Simulation summary

1. tetragonal HfMnPd6 in No. 123: LDA μ_orb of the most magnetic element 0.022 μ_B, Hill-averaged Poisson ratio 0.323, longitudinal wave velocity of the polycrystalline aggregate 5.084 km s⁻¹, polycrystalline shear wave velocity 2.600 km s⁻¹, Debye temperature from elastic constants 355.8 K
2. trigonal TiSn2NbSe8 in No. 156: HSE06+D3(BJ) D(E) averaged from about 0.4 eV below to about 0.4 eV above EF 0.198 states/eV per atom